DFT results

Task: estimate the ωB97M-V//ωB97X-D3(BJ) result for the gas-phase abstraction Ir(acac)(cod) + H → Ir(cyclo[CH2CH2CHCHCH2CHCHCH])(acac) + H2 (acac: acetylacetonate, cod: 1,5-cyclooctadiene).
Answer: Eckart κ(T) for the highest transition state at T = 100 °C 3.1, Eckart κ(T) for the highest transition state at T = 200 °C 2, Eckart κ(T) for the highest transition state at T = 300 °C 1.6 and Eckart κ(T) for the highest transition state at T = 400 °C 1.4

Task: estimate the ωB97M-V//ωB97X-D3(BJ) result for the gas-phase reaction Si(CH3)3(NHSi(CH3)3) + SiCl(OSiH3)3 → SiCl(CH3)3 + Si(CH3)3(NHSi(OSiH3)3) (second reactant: a molecular model of a chloride; surface modeled: silica).
Answer: Eckart κ(T) for the highest transition state at T = 100 °C 1, Eckart κ(T) for the highest transition state at T = 200 °C 1, Eckart κ(T) for the highest transition state at T = 300 °C 1 and Eckart κ(T) for the highest transition state at T = 400 °C 1

Q: What does ωB97M-V//ωB97X-D3(BJ) give for the gas-phase protolysis TiBr4 + CH3CH(CH3)OH → Ti(CH3CH(CH3)O)Br3 + HBr?
A: The Eckart κ(T) for the highest transition state at T = 100 °C is 1.5, the Eckart κ(T) for the highest transition state at T = 200 °C is 1.3, the Eckart κ(T) for the highest transition state at T = 300 °C is 1.2 and the Eckart κ(T) for the highest transition state at T = 400 °C is 1.2.

Q: What does ωB97M-V//ωB97X-D3(BJ) give for the gas-phase oxidative addition Ru(tmm)(CO)2 + SiH2Cl2 → Ru(SiH2Cl)(tmm)Cl(CO)2 (tmm: trimethylenemethane)?
A: The Eckart κ(T) for the highest transition state at T = 100 °C is 1, the Eckart κ(T) for the highest transition state at T = 200 °C is 1, the Eckart κ(T) for the highest transition state at T = 300 °C is 1 and the Eckart κ(T) for the highest transition state at T = 400 °C is 1.

Task: estimate the ωB97M-V//ωB97X-D3(BJ) result for the gas-phase ligand exchange SiH3N(CH3)2 + Al(N(CH3)2)3 → SiH2(N(CH3)2)2 + AlH(N(CH3)2)2.
Answer: Eckart κ(T) for the highest transition state at T = 100 °C 1, Eckart κ(T) for the highest transition state at T = 200 °C 1, Eckart κ(T) for the highest transition state at T = 300 °C 1 and Eckart κ(T) for the highest transition state at T = 400 °C 1

Q: What does ωB97M-V//ωB97X-D3(BJ) give for the gas-phase oxidative addition RhCl(PF3)2 + CH3OH → RhH(CH3O)Cl(PF3)2?
A: The Eckart κ(T) for the highest transition state at T = 100 °C is 2.1, the Eckart κ(T) for the highest transition state at T = 200 °C is 1.6, the Eckart κ(T) for the highest transition state at T = 300 °C is 1.4 and the Eckart κ(T) for the highest transition state at T = 400 °C is 1.3.

Task: estimate the ωB97M-V//ωB97X-D3(BJ) result for the gas-phase reaction Si(CH3)2(N(CH3)2)2 + B(OH)(OSiH3)2 → Si(CH3)2(N(CH3)2)(OB(OSiH3)2) + HN(CH3)2 (second reactant: a molecular model of boron's hydroxyl; surface modeled: silica).
Answer: Eckart κ(T) for the highest transition state at T = 100 °C 1, Eckart κ(T) for the highest transition state at T = 200 °C 1, Eckart κ(T) for the highest transition state at T = 300 °C 1 and Eckart κ(T) for the highest transition state at T = 400 °C 1

Q: What does ωB97M-V//ωB97X-D3(BJ) give for the gas-phase reaction Si(CH3)3(N(CH3)2) + HOSiH2OSiH2OH → Si(CH3)3(OSiH2OSiH2OH) + HN(CH3)2 (second reactant: a molecular model of a pair of neighbouring silanols; surface modeled: silica)?
A: The Eckart κ(T) for the highest transition state at T = 100 °C is 1, the Eckart κ(T) for the highest transition state at T = 200 °C is 1, the Eckart κ(T) for the highest transition state at T = 300 °C is 1 and the Eckart κ(T) for the highest transition state at T = 400 °C is 1.

Q: What does ωB97M-V//ωB97X-D3(BJ) give for the metathesis reaction SiCl4 + Zn(C2H5)2 → SiCl3CH2CH3 + Zn(C2H5)Cl in the gas phase?
A: The Eckart κ(T) for the highest transition state at T = 100 °C is 1, the Eckart κ(T) for the highest transition state at T = 200 °C is 1, the Eckart κ(T) for the highest transition state at T = 300 °C is 1 and the Eckart κ(T) for the highest transition state at T = 400 °C is 1.

Q: What does ωB97M-V//ωB97X-D3(BJ) give for the gas-phase reaction Ni(CH2CHCH2)2 + HCOOH → Ni(CH2CHCH2)(HCOO) + CH3CHCH2?
A: The Eckart κ(T) for the highest transition state at T = 100 °C is 2.9, the Eckart κ(T) for the highest transition state at T = 200 °C is 1.9, the Eckart κ(T) for the highest transition state at T = 300 °C is 1.5 and the Eckart κ(T) for the highest transition state at T = 400 °C is 1.4.

Q: What does ωB97M-V//ωB97X-D3(BJ) give for the gas-phase conversion of Co(CH2CHCH2)(CO)3 to Co(SiHCl2)(CO)3 via silylation by SiH2Cl2 with release of CH3CHCH2?
A: The Eckart κ(T) for the highest transition state at T = 100 °C is 1.5, the Eckart κ(T) for the highest transition state at T = 200 °C is 1.3, the Eckart κ(T) for the highest transition state at T = 300 °C is 1.2 and the Eckart κ(T) for the highest transition state at T = 400 °C is 1.1.

Q: What does ωB97M-V//ωB97X-D3(BJ) give for the gas-phase insertion Pt(MeCp)(CH3)3 + SiH2 → Pt(SiH2CH3)(MeCp)(CH3)2?
A: The Eckart κ(T) for the highest transition state at T = 100 °C is 1, the Eckart κ(T) for the highest transition state at T = 200 °C is 1, the Eckart κ(T) for the highest transition state at T = 300 °C is 1 and the Eckart κ(T) for the highest transition state at T = 400 °C is 1.

Q: What does ωB97M-V//ωB97X-D3(BJ) give for the gas-phase conversion of SiH(CH3)3 to CH3Si(CH3)2SiH3 via silylation by SiH4 with release of H2?
A: The Eckart κ(T) for the highest transition state at T = 100 °C is 1.8, the Eckart κ(T) for the highest transition state at T = 200 °C is 1.4, the Eckart κ(T) for the highest transition state at T = 300 °C is 1.3 and the Eckart κ(T) for the highest transition state at T = 400 °C is 1.2.

Q: What does ωB97M-V//ωB97X-D3(BJ) give for the gas-phase reaction TiF4 + CH3OH → Ti(CH3O)F3 + HF?
A: The Eckart κ(T) for the highest transition state at T = 100 °C is 1.2, the Eckart κ(T) for the highest transition state at T = 200 °C is 1.1, the Eckart κ(T) for the highest transition state at T = 300 °C is 1.1 and the Eckart κ(T) for the highest transition state at T = 400 °C is 1.1.

Q: What does ωB97M-V//ωB97X-D3(BJ) give for the metathesis reaction MoI4 + SiH2Cl2 → MoClI3 + SiH2ClI in the gas phase?
A: The Eckart κ(T) for the highest transition state at T = 100 °C is 1, the Eckart κ(T) for the highest transition state at T = 200 °C is 1, the Eckart κ(T) for the highest transition state at T = 300 °C is 1 and the Eckart κ(T) for the highest transition state at T = 400 °C is 1.

Q: What does ωB97M-V//ωB97X-D3(BJ) give for the metathesis reaction MoO2Br2 + SiCl4 → MoO2BrCl + SiBrCl3 in the gas phase?
A: The Eckart κ(T) for the highest transition state at T = 100 °C is 1, the Eckart κ(T) for the highest transition state at T = 200 °C is 1, the Eckart κ(T) for the highest transition state at T = 300 °C is 1 and the Eckart κ(T) for the highest transition state at T = 400 °C is 1.

Task: estimate the ωB97M-V//ωB97X-D3(BJ) result for the gas-phase reaction MoO2Br2 + SiCl(OSiH3)3 → MoO(OSi(OSiH3)3)Br2Cl (second reactant: a molecular model of a chloride; surface modeled: silica) (remark: another of the model's groups binds in the highest saddle, which may lie too low).
Answer: Eckart κ(T) for the highest transition state at T = 100 °C 1, Eckart κ(T) for the highest transition state at T = 200 °C 1, Eckart κ(T) for the highest transition state at T = 300 °C 1 and Eckart κ(T) for the highest transition state at T = 400 °C 1

Task: estimate the ωB97M-V//ωB97X-D3(BJ) result for the gas-phase reaction HfCl4 + cyclo[OSiH2OSiH2OSiH2] → Hf(OSiH2OSiH2OSiH2Cl)Cl3 (second reactant: a molecular model of a siloxane ring of three Si; surface modeled: silica).
Answer: Eckart κ(T) for the highest transition state at T = 100 °C 1, Eckart κ(T) for the highest transition state at T = 200 °C 1, Eckart κ(T) for the highest transition state at T = 300 °C 1 and Eckart κ(T) for the highest transition state at T = 400 °C 1

Task: estimate the ωB97M-V//ωB97X-D3(BJ) result for RuO4 + SiH4 → RuO2(SiH3O)(OH) (addition, gas phase).
Answer: Eckart κ(T) for the highest transition state at T = 100 °C 1.3, Eckart κ(T) for the highest transition state at T = 200 °C 1.2, Eckart κ(T) for the highest transition state at T = 300 °C 1.1 and Eckart κ(T) for the highest transition state at T = 400 °C 1.1

Task: estimate the ωB97M-V//ωB97X-D3(BJ) result for the metathesis reaction WF6 + Zn(C2H5)2 → W(C2H5)F5 + Zn(C2H5)F in the gas phase.
Answer: Eckart κ(T) for the highest transition state at T = 100 °C 1, Eckart κ(T) for the highest transition state at T = 200 °C 1, Eckart κ(T) for the highest transition state at T = 300 °C 1 and Eckart κ(T) for the highest transition state at T = 400 °C 1

Task: estimate the ωB97M-V//ωB97X-D3(BJ) result for the metathesis reaction Ti(CH3)Cl3 + BH3 → TiHCl3 + BH2CH3 in the gas phase.
Answer: Eckart κ(T) for the highest transition state at T = 100 °C 1, Eckart κ(T) for the highest transition state at T = 200 °C 1, Eckart κ(T) for the highest transition state at T = 300 °C 1 and Eckart κ(T) for the highest transition state at T = 400 °C 1

Q: What does ωB97M-V//ωB97X-D3(BJ) give for the gas-phase reaction MoH2Cp2 + cyclo[OSiH2OSiH2] → MoH(OSiH2OSiH3)Cp2 (second reactant: a molecular model of a siloxane ring of two Si; surface modeled: silica)?
A: The Eckart κ(T) for the highest transition state at T = 100 °C is 1.1, the Eckart κ(T) for the highest transition state at T = 200 °C is 1, the Eckart κ(T) for the highest transition state at T = 300 °C is 1 and the Eckart κ(T) for the highest transition state at T = 400 °C is 1.

Q: What does ωB97M-V//ωB97X-D3(BJ) give for the gas-phase abstraction SiH2I2 + H → SiH2I + HI?
A: The Eckart κ(T) for the highest transition state at T = 100 °C is 1, the Eckart κ(T) for the highest transition state at T = 200 °C is 1, the Eckart κ(T) for the highest transition state at T = 300 °C is 1 and the Eckart κ(T) for the highest transition state at T = 400 °C is 1.

Task: estimate the ωB97M-V//ωB97X-D3(BJ) (ωB97X-V for some structures) result for the gas-phase reaction MoCl5 + Si(NH2)4 → Mo(NHSi(NH2)3)Cl4 + HCl (second reactant: a molecular model of an amino group; surface modeled: silicon nitride) (remark: another of the model's groups binds in the highest saddle, which may lie too low).
Answer: Eckart κ(T) for the highest transition state at T = 100 °C 1, Eckart κ(T) for the highest transition state at T = 200 °C 1, Eckart κ(T) for the highest transition state at T = 300 °C 1 and Eckart κ(T) for the highest transition state at T = 400 °C 1